compound, case, functional, remark, result
H interstitial in 1:1:2 (In:Ga:Zn) amorphous In-Ga-Zn oxide, "N = 162 atoms, sample 3", HSE06 + transition-state theory with r2SCAN prefactors, "a learned potential made the glass; the activation energy is too high, to judge by measurements", "log₁₀ Dq (cm² s⁻¹), q = +1, at 100 °C -14.1; log₁₀ Dq (cm² s⁻¹), q = +1, at 200 °C -11.5; log₁₀ Dq (cm² s⁻¹), q = +1, at 300 °C -9.8; log₁₀ Dq (cm² s⁻¹), q = +1, at 400 °C -8.6"
H interstitial in 2:1:1 (In:Ga:Zn) amorphous In-Ga-Zn oxide, "N = 171 atoms, sample 7", HISS + transition-state theory with r2SCAN prefactors, "a learned potential made the glass; the activation energy is too high, to judge by measurements", "log₁₀ Dq (cm² s⁻¹), q = +1, at 100 °C -15.6; log₁₀ Dq (cm² s⁻¹), q = +1, at 200 °C -12.7; log₁₀ Dq (cm² s⁻¹), q = +1, at 300 °C -10.8; log₁₀ Dq (cm² s⁻¹), q = +1, at 400 °C -9.4"
interstitial hydrogen in amorphous indium zinc oxide (In:Zn = 2:1), "N = 168 atoms, sample 3", r2SCAN + transition-state theory, "a learned potential made the glass; the activation energy is too high, to judge by measurements", "log₁₀ Dq (cm² s⁻¹), q = +1, at 200 °C -18.1; log₁₀ Dq (cm² s⁻¹), q = +1, at 300 °C -15.2"
interstitial hydrogen in amorphous gallium zinc oxide (Ga:Zn = 1:5), "N = 150 atoms, sample 2", r2SCAN + transition-state theory, "a learned potential made the glass; the activation energy is too high, to judge by measurements", "log10 of the defect diffusion coefficient in cm²/s at 100 °C, with the Fermi level at the CBM and trapping at charge -1 -21.3; log10 of the defect diffusion coefficient in cm²/s at 200 °C, with the Fermi level at the CBM and trapping at charge -1 -17.0; log10 of the defect diffusion coefficient in cm²/s at 300 °C, with the Fermi level at the CBM and trapping at charge -1 -14.1; log10 of the defect diffusion coefficient in cm²/s at 400 °C, with the Fermi level at the CBM and trapping at charge -1 -12.1"
H interstitial in 1:1:1 (In:Ga:Mg) amorphous In-Ga-Mg oxide, mean over samples, HSE06 + transition-state theory with r2SCAN prefactors, "a learned potential made the glass; the activation energy is too high, to judge by measurements on In-Ga-Zn oxides", "log₁₀ Dq (cm² s⁻¹), q = +1, at 100 °C -19.8; log₁₀ Dq (cm² s⁻¹), q = +1, at 200 °C -15.8; log₁₀ Dq (cm² s⁻¹), q = +1, at 300 °C -13.2; log₁₀ Dq (cm² s⁻¹), q = +1, at 400 °C -11.4"
interstitial H in amorphous In-Ga oxide (In:Ga = 2:1), 180-atom sample no. 4, DD-PBE0 + transition-state theory with r2SCAN prefactors, "a learned potential made the glass; the activation energy is too high, to judge by measurements", "log₁₀ Dq (cm² s⁻¹), q = +1, at 100 °C -17.3; log₁₀ Dq (cm² s⁻¹), q = +1, at 200 °C -14.2; log₁₀ Dq (cm² s⁻¹), q = +1, at 300 °C -12.1"
an O vacancy in amorphous In-Ga oxide (In:Ga = 1:1), 180-atom sample no. 7, HISS + transition-state theory with r2SCAN prefactors, a learned potential made the glass; not checked against measurements; corrected for the glass's own relaxation, "log₁₀ Dq (cm² s⁻¹), q = +2, at 100 °C -24.5; log₁₀ Dq (cm² s⁻¹), q = +2, at 200 °C -20.0; log₁₀ Dq (cm² s⁻¹), q = +2, at 300 °C -17.0; log₁₀ Dq (cm² s⁻¹), q = +2, at 400 °C -15.0"